Simulation summary

Mg₃Zn₂HgO₆ (C2), N-on-O substitution (site 2 of 3), 1-in-18 replacement; PBE+D3 (remark: doubtful); theoretical largest energy gap near the Fermi level: 0.387 eV
YInSSe2, sheet; revPBE; theoretical largest energy gap near the Fermi level: 1.722 eV; theoretical E_gap (HOMO-LUMO): 1.722 eV